DFT results

single HfSe2 sheet on a polar monolayer Al2Se3 substrate of the α-In2Se3 structure type, 1×1/1×1 stack, matching strain applied to the polar layer, its polarization P switched away → toward HfSe2
functional: optB86b-vdW
remark: not checked against measurements; rough, as the gap is nearly or fully closed; sensitive to the choice of valence shells
energy change per unit area: 0.20 meV Å⁻²

single SnSe2 sheet on a polar monolayer Al2Se3 substrate of the α-In2Se3 structure type, 1×1/1×1 stack, matching strain applied to the polar layer, its polarization P switched away → toward SnSe2
functional: HSE06-D3(BJ) on r2SCAN+rVV10 geometries
remark: not checked against measurements
energy change per unit area: 1.00 meV Å⁻²
ESP step change (top-side vacuum minus bottom-side vacuum): 3.753 V

ZrS2 monolayer on a polar CuBiP2S6 monolayer, √3×√3 on 1×1, rotated 30°, polar layer strained to match, dipole switched from pointing away from ZrS2 to pointing toward it
functional: optB86b-vdW
remark: not checked against measurements
energy change per unit area: -1.16 meV Å⁻²
ESP step change (top-side vacuum minus bottom-side vacuum): 0.609 V
change in valence band alignment (VBM of ZrS2 referenced to the polar layer's VBM): -0.309 eV
shift in mean atomic-site electrostatic potential of ZrS2 with respect to that of the polar layer: 0.345 V